Calculated properties

compound	symmetry	system	functional	remark	result
ordered KSbS0.5Se1.5	No. 1	at 4 GPa	r2SCAN	-	hole effective mass mh* harmonically averaged over directions 0.512 m₀
Ge2SeTe	Cm	-	r2SCAN	doubtful	hole effective mass mh* harmonically averaged over directions 0.224 m₀
SnPb2TeO4Br2	Amm2	+2.4% biaxial strain in the (100) plane	r²SCAN+SOC	-	hole effective mass mh* harmonically averaged over directions 1.252 m₀; strain energy 6.299 meV atom⁻¹; average in-plane stress (σxx + σyy)/2 (tensile > 0) 1.947 GPa
Na2SnBrI3	No. 107	at 6 GPa	r2SCAN	doubtful: the k-mesh, or the interpolation on it, may be too coarse	hole effective mass mh* harmonically averaged over directions 0.059 m₀
Ta3N5	No. 63	+1% biaxial strain in the (100) plane	r2SCAN	doubtful	hole effective mass mh* harmonically averaged over directions 0.544 m₀
ordered Mg0.8Zn0.2S0.2Se0.8	No. 1	-	BLYP	-	hole effective mass mh* harmonically averaged over directions 0.519 m₀
C14H8O2	No. 14	at 1 GPa	MS1	doubtful	hole effective mass mh* harmonically averaged over directions 2.389 m₀
C3H9ClSi	No. 11	at 0.5 GPa	r²SCAN+D3(BJ)	doubtful	hole effective mass mh* harmonically averaged over directions 1.840 m₀
C7H8Te	P21	-	PBEsol+D3(BJ)	-	hole effective mass mh* harmonically averaged over directions 2.305 m₀
ZrTiGe2O8	I-4	+2.4% biaxial strain in the (001) plane, other dimensions held	mBJ	-	hole effective mass mh* harmonically averaged over directions 1.129 m₀
Mg5BeSSe5	R3	-	PBEsol	-	hole effective mass mh* harmonically averaged over directions 0.585 m₀; G_VRH 17.99 GPa; isotropic Young's modulus in the Voigt–Reuss–Hill (VRH) scheme 48.44 GPa; elastic tensor component C11 80.07 GPa; elastic tensor component C12 44.11 GPa
Ca2PbCl6	P-31m	-	PBEsol+D3(BJ)	-	hole effective mass mh* harmonically averaged over directions 0.917 m₀; G_VRH 10.76 GPa; isotropic Young's modulus in the Voigt–Reuss–Hill (VRH) scheme 28.10 GPa; elastic tensor component C11 50.81 GPa; elastic tensor component C12 16.86 GPa
MgAlInPbO6	No. 146	-	PBEsol	doubtful	hole effective mass mh* harmonically averaged over directions 1.913 m₀
ordered Cs2AgP0.5As0.5	No. 38	+1.6% biaxial strain in the (100) plane	r2SCAN	-	hole effective mass mh* harmonically averaged over directions 1.288 m₀; strain energy 1.718 meV atom⁻¹; average in-plane stress (σxx + σyy)/2 (tensile > 0) 0.495 GPa
N2O	Pnma	at 8 GPa	r²SCAN+D3(BJ)	doubtful	hole effective mass mh* harmonically averaged over directions 2.591 m₀
NaAlSiS4	I-4	-	PBEsol	doubtful	hole effective mass mh* harmonically averaged over directions 1.658 m₀